Simulation summary

Formula & Symmetry & Case & Theory & Energy of substitution [eV] \\
\hline
orthorhombic Ba$_{5}$Ag$_{2}$Sn & #69 & lead on the silver site, sublattice concentration 1/8 & PET-MAD-S 1.6 (machine-learned potential) & -1.29 \\